Computed values

r2SCAN+U predicts that CrSnTaO6 (#163) has an avg. Bader vol. (Cr) of 8.2 Å^3, an avg. Bader vol. (Sn) of 9.8 Å^3, an avg. Bader vol. (Ta) of 8.9 Å^3 and an avg. Bader vol. (O) of 12.2 Å^3.

r2SCAN gives Ba2Al3O6F (#2) an avg. Bader vol. (Ba) of 24.5 Å^3, an avg. Bader vol. (Al) of 3.6 Å^3, an avg. Bader vol. (O) of 18.1 Å^3 and an avg. Bader vol. (F) of 15.1 Å^3.